Calculated properties

ReSTe (I-4m2, #119), neutral Re self-interstitial (Re_i), supercell size: 24 atoms by DFT-PBEsol -> theoretical occupied-unoccupied gap 0.000 eV
ordered W0.75Mo0.25Te2 (P-6m2, #187), neutral W-on-Te antisite defect (W_Te) (site 3 of 4), supercell size: 36 atoms by rev-vdW-DF2 -> theoretical occupied-unoccupied gap 0.000 eV
Ga3Al4P7 (R3m, #160), Sn substituting for P (Sn_P) (site 4 of 7), 14.3% Sn doping by DFT-r2SCAN -> theoretical occupied-unoccupied gap 0.000 eV
Pb3Sn2S5 (C2/m, #12), neutral Pb-on-S antisite defect (Pb_S) (site 1 of 3), supercell size: 30 atoms by rSCAN -> theoretical occupied-unoccupied gap 0.000 eV
chalcopyrite LiGaTe2 (I-42d), Ge substituting for Ga, 1 in 10 by PBE0@PBE -> theoretical occupied-unoccupied gap 1.242 eV, total spin magnetic moment of the cell 0.988 Bohr magnetons, max. atomic spin moment ms 0.102 Bohr magnetons
MgGe2O5 (Pc, #7), P substituting for O (P_O) (site 2 of 10), on 1 of 20 sublattice sites by HSE06@PBE -> theoretical occupied-unoccupied gap 1.666 eV, total spin magnetic moment of the cell 1 Bohr magnetons, max. atomic spin moment ms 0.287 Bohr magnetons
CoRu7Ge4Si4 (P1, #1), distant dopant pair by DFT (LDA) -> theoretical occupied-unoccupied gap 0.000 eV
Sn4Ge2Se3Te3 (Pm) by DFT-PBE -> theoretical occupied-unoccupied gap 0.015 eV
perovskite potassium tantalum oxide, As substituting for O (As_O), on 1 of 24 sublattice sites by PBE0 -> theoretical occupied-unoccupied gap 0.000 eV, total spin magnetic moment of the cell 1 Bohr magnetons, max. atomic spin moment ms 0.420 Bohr magnetons
hafnium(IV) silicate (Cmmm, #65), P substituting for O (P_O) (next to 1 Si), 6.25% P doping by HSE06+D3(BJ)-ATM -> theoretical occupied-unoccupied gap 1.748 eV, total spin magnetic moment of the cell 1 Bohr magnetons, max. atomic spin moment ms 0.286 Bohr magnetons
tetragonal barium lead oxide (I4/mcm, #140) by WC -> theoretical occupied-unoccupied gap 0.000 eV
willemite-II trisilicon tetranitride, Al substituting for Si (Al_Si), 8.33% Al doping by PBE0 -> theoretical occupied-unoccupied gap 0.000 eV, total spin magnetic moment of the cell 1 Bohr magnetons, max. atomic spin moment ms 0.073 Bohr magnetons
Hg3Zn4Se2Te5 (Cm, #8), Al substituting for Zn (Al_Zn) (site 4 of 4), on 1 of 12 sublattice sites by DFT-PBEsol -> theoretical occupied-unoccupied gap 0.000 eV
InGaSe2 (P-3m1), Zn substituting for Ga, under -1.2% of biaxial strain in the (0001) plane, 1 in 8 by B3LYP -> theoretical occupied-unoccupied gap 0.000 eV
NiFeSb (R3m, #160), Au substituting for Ni (Au_Ni), on 1 of 8 sublattice sites by r²SCAN+rVV10 -> theoretical occupied-unoccupied gap 0.000 eV
stannite copper zinc tin selenide, Pb substituting for Cu (Pb_Cu), on 1 of 8 sublattice sites by DFT-PBEsol -> theoretical occupied-unoccupied gap 0.000 eV
ordered Al0.75In0.25N (P-43m, #215), neutral N self-interstitial (N_i), supercell size: 32 atoms by HSE06@PBE -> theoretical occupied-unoccupied gap 2.074 eV, total spin magnetic moment of the cell 1 Bohr magnetons, max. atomic spin moment ms 0.154 Bohr magnetons
SnSi5C6 (P3m1, #156), N substituting for C (N_C) (site 6 of 6), on 1 of 24 sublattice sites by DFT-HSE06 -> theoretical occupied-unoccupied gap 0.000 eV
kieserite-type MgH2SeO5, neutral Se-on-Mg antisite defect (Se_Mg), supercell size: 36 atoms by HSE06@PBE -> theoretical occupied-unoccupied gap 3.021 eV
SbBN2 (P-3m1, #164), neutral Sb monovacancy (V_Sb), supercell size: 32 atoms by DFT (LDA) (remark: doubtful: the moment doesn't fit the electron count, so bands are partly filled on this k-mesh) -> theoretical occupied-unoccupied gap 0.000 eV
ordered Cd0.5Zn0.5O (P3m1, #156) by LDA+U -> theoretical occupied-unoccupied gap 0.000 eV
BiSbTe3 (C2/m, #12), neutral Te monovacancy (V_Te) (next to 6 Sb), supercell size: 30 atoms by DFT-r2SCAN -> theoretical occupied-unoccupied gap 0.060 eV
ordered AlP0.5As0.25Sb0.25 (R3m, #160), neutral P-on-Al antisite defect (P_Al) (next to 1 As and 3 Sb), supercell size: 32 atoms by DFT-PBE -> theoretical occupied-unoccupied gap 0.024 eV
CuAu-I-type GaSb0.5As0.5, neutral As-on-Ga antisite defect (As_Ga), supercell size: 32 atoms by PBE+D3(BJ) -> theoretical occupied-unoccupied gap 0.000 eV